Formula; Space group; Theory; Remark; Magnetization M [μ_B/atom]
MgSn(BO3)2; R-3; r2SCANh; -; 0.0
NdScTe3; Cmcm; r2SCAN+rVV10; 4f moments left out; 0.0
Li2CdGeO4; Pmn21; DFT (r2SCAN); -; 0.0
HfSnO4; Cmmm; r2SCAN+rVV10; -; 0.0
La2BiTe; R-3m; r2SCAN+rVV10; -; 0.0
Sc4In2O9; P-3c1; r2SCAN+rVV10; -; 0.0
dimercury difluoride (HgF); I4/mmm; r2SCAN+D4; -; 0.0
Zr3Nb2Ge3; P63/mcm; DFT (r2SCAN); -; 0.0
Ga3AlP4; P-43m; r2SCAN+rVV10; -; 0.0
B3 beryllium selenide; -; DFT (r2SCAN); -; 0.0
Y2HgO4; C2/m; DFT (r2SCAN); -; 0.0
orthorhombic perovskite barium hafnium sulfide; -; r2SCAN+rVV10; -; 0.0